Simulation summary

Ba3Ge2N2 in P21/m was studied in HSE06+SOC, where its number density of carriers of each sign without doping at 300 K equals 3.3e+21 per cm³, its number density of carriers of each sign without doping at 600 K equals 3.3e+21 per cm³ and its number density of carriers of each sign without doping at 900 K equals 3.3e+21 per cm³.

Within HSE06+SOC, NbAs in I41md is found to have a number density of carriers of each sign without doping at 300 K of 2.6e+19 per cm³, a number density of carriers of each sign without doping at 600 K of 8.5e+19 per cm³ and a number density of carriers of each sign without doping at 900 K of 1.9e+20 per cm³.

Within HSE06, LiNdGe in P-62m is found to have a number density of carriers of each sign without doping at 300 K of 6.4e+18 per cm³, a number density of carriers of each sign without doping at 600 K of 2.7e+19 per cm³ and a number density of carriers of each sign without doping at 900 K of 6.8e+19 per cm³.

Within r2SCAN+SOC, BaAgScSe2S in Cmcm is found to have a number density of carriers of each sign without doping at 600 K of 3.1e+14 per cm³ and a number density of carriers of each sign without doping at 900 K of 4.1e+16 per cm³.